{"formula": "Sr2Au3Sn4Ge", "sg": "P-4m2, tetragonal", "xc": "r²SCAN", "V_zz(Sr) [×10²¹ V/m²]": -1.82, "strontium electric field gradient (EFG) asymmetry parameter": 0.88, "magnitude of e²qQ/h at the Sr site [MHz]": 13.4, "highest pure quadrupole resonance frequency of strontium [MHz]": 2.09, "V_zz(Ge) [×10²¹ V/m²]": -10.5, "germanium electric field gradient (EFG) asymmetry parameter": 0.00}
{"formula": "CaCuGe3", "sg": "C2/m", "xc": "r²SCAN", "V_zz(Ca) [×10²¹ V/m²]": -0.55, "calcium electric field gradient (EFG) asymmetry parameter": 0.38, "magnitude of e²qQ/h at the Ca site [MHz]": 0.539, "highest pure quadrupole resonance frequency of calcium [MHz]": 0.114, "V_zz(Cu) [×10²¹ V/m²]": -2.62, "copper electric field gradient (EFG) asymmetry parameter": 0.20}
{"formula": "BaYAu", "sg": "P4/nmm, tetragonal", "xc": "r²SCAN", "V_zz(Ba) [×10²¹ V/m²]": -6.12, "barium electric field gradient (EFG) asymmetry parameter": 0.00, "magnitude of e²qQ/h at the Ba site [MHz]": 34.9, "highest pure quadrupole resonance frequency of barium [MHz]": 17.5, "V_zz(Y) [×10²¹ V/m²]": 4.08, "yttrium electric field gradient (EFG) asymmetry parameter": 0.00}
{"formula": "TiV5Cr6", "sg": "Immm", "xc": "r²SCAN", "V_zz(Ti) [×10²¹ V/m²]": -0.39, "titanium electric field gradient (EFG) asymmetry parameter": 0.25, "magnitude of e²qQ/h at the Ti site [MHz]": 2.31, "highest pure quadrupole resonance frequency of titanium [MHz]": 0.493}
{"formula": "La6YIn2", "sg": "C2/m, monoclinic", "xc": "r²SCAN", "V_zz(Y) [×10²¹ V/m²]": 4.04, "yttrium electric field gradient (EFG) asymmetry parameter": 0.04, "V_zz(In) [×10²¹ V/m²]": 4.73, "indium electric field gradient (EFG) asymmetry parameter": 0.72, "magnitude of e²qQ/h at the In site [MHz]": 88.4, "highest pure quadrupole resonance frequency of indium [MHz]": 14.1}
{"formula": "YTaB4", "sg": "P6/mmm, hexagonal", "xc": "r²SCAN", "V_zz(Y) [×10²¹ V/m²]": -0.85, "yttrium electric field gradient (EFG) asymmetry parameter": 0.00, "V_zz(Ta) [×10²¹ V/m²]": 3.87, "tantalum electric field gradient (EFG) asymmetry parameter": 0.00, "magnitude of e²qQ/h at the Ta site [MHz]": 297, "highest pure quadrupole resonance frequency of tantalum [MHz]": 63.6}
{"formula": "Sr6CuSb2", "sg": "P-62m", "xc": "r²SCAN+rVV10", "V_zz(Cu) [×10²¹ V/m²]": 4.05, "copper electric field gradient (EFG) asymmetry parameter": 0.00, "magnitude of e²qQ/h at the Cu site [MHz]": 21.5, "highest pure quadrupole resonance frequency of copper [MHz]": 10.8, "V_zz(Sb) [×10²¹ V/m²]": 0.16, "antimony electric field gradient (EFG) asymmetry parameter": 0.00}
{"formula": "TiPt2Au", "sg": "P4/mmm, tetragonal", "xc": "r²SCAN", "V_zz(Ti) [×10²¹ V/m²]": 1.43, "titanium electric field gradient (EFG) asymmetry parameter": 0.00, "magnitude of e²qQ/h at the Ti site [MHz]": 8.53, "highest pure quadrupole resonance frequency of titanium [MHz]": 1.83}